When As substituting for Ge (site 1 of 3) in SnGe3Si10 (Cm) (1 in 6) is calculated with optB86b-vdW, the calculated energy gap between occupied and unoccupied states is 0.000 eV.
When the point defect $\mathrm{O_{N}}$ (site 2 of 8) in ScInN$_{2}$ (R3m, No. 160) (1 in every 24 substituted) is calculated with r2SCAN meta-GGA, the ΔE$_{sub}$ is -2.68 eV.
When the point defect $\mathrm{F_{O}}$ (next to 1 Fe and 1 Mn) in Sr$_{3}$MnFeO$_{7}$ (I4mm, No. 107) (1 in every 28 substituted) is calculated with HSE06 hybrid DFT (remark: doubtful: the cell isn't fully relaxed), the ΔE$_{sub}$ is -3.30 eV.
We ran DD-RSH-CAM on Pb substituting for Zn in ilmenite-type ZnSiO3 (R-3) (1 in 14) and found that its calculated largest E$_{g}$ near the Fermi energy is 5.352 eV and its calculated energy gap between occupied and unoccupied states is 5.352 eV.
We ran HSE06 hybrid DFT on the (010) surface of Cu3AsTe4 (Pmn21) (14.3 Å film) and found that its calculated band gap is 0.00 eV.
We ran PBEsol+DMFT on SrCaMnBiO$_{6}$ (Cm, No. 8) and found that its largest paramagnetic-state d-shell local moment at long times is 3.190 μ_B and its largest instantaneous d-shell magnetic moment is 3.388 μ_B.
We ran MEAM (force field) on FeCo$_{3}$ (I4/mmm, No. 139) and found that its bulk modulus is 212 GPa.
We ran r2SCAN meta-GGA on Zr$_{2}$Si$_{2}$TeS (P4mm, No. 99) and found that its bulk modulus is 73 GPa.
We ran DFT-LDA on the point defect $\mathrm{I_{Te}}$ (next to 3 Ge and 3 Te) in GeSb$_{2}$Te$_{4}$ (R$\bar{3}$m, No. 166) (doped with 6.25% iodine, biaxially strained by +1.5% in the ordered crystal's own (0001) plane) and found that its average DOS within approximately ±0.4 eV of the Fermi level is 0.429 states/eV per atom.
We ran WC on the (101) surface of Ti3Ru2Au (P4/mmm) (11.6 Å film) (remark: doubtful: it includes the strain energy of another functional's geometry) and found that its γ$_{surf}$ is 2.36 J/m2.
When BaCaBi (P4/nmm, No. 129) is calculated with HSE06 hybrid DFT, the V/N is 39.9 Å^3/atom.
We ran DSH on a neutral H interstitial in ThNAt (P4/nmm) (24-atom cell) (remark: doubtful) and found that its calculated largest E$_{g}$ near the Fermi energy is 2.040 eV.
When GaAl$_{2}$As$_{3}$ (Pmn2$_{1}$, No. 31) is calculated with DFT (PBEsol), the calculated direct band gap is 1.281 eV.
When the point defect $\mathrm{Ru_{Cu}}$ in ilmenite-type CuVO$_{3}$ (R$\bar{3}$, No. 148) (1 in every 8 substituted) is calculated with r2SCAN meta-GGA, the a is 4.943 Å, the cell parameter along the c axis is 14.01 Å, the mean distance between the dopant and its 6 nearest neighbours is 2.048 Å and the ΔV/V (per-atom volumes) is 0.209 %.
When Ta$_{2}$CoIrGe$_{2}$ (Cmm2, No. 35) is calculated with HSE06 hybrid DFT (remark: doubtful: it includes the strain energy of another functional's geometry), the TaCoGe–TaIrGe mixing energy (P$\bar{4}$3m endmembers as reference) is 18.55 meV/atom.
When a (010) slab of Y$_{6}$CSe$_{5}$ (C2/m, No. 12) (thickness t = 11.9 Å) is calculated with DFT (PBEsol), the work function is 3.00 eV.